HSE06 ΔSCF on r²SCAN+rVV10 geometries gives a C atom (bonded to 3 H and N; C-N 1.45 Å; one of 7 alike) of intact adsorbed Zr(NMe2)4 on pristine monoclinic HfO2(-111) (θ = 0.76 nm⁻²) (remark: its lab check passed, but had no case like this) a BE(C 1s) relative to E_vac of the surface prior to adsorption (single-line experimental calibration) of 290.59 eV.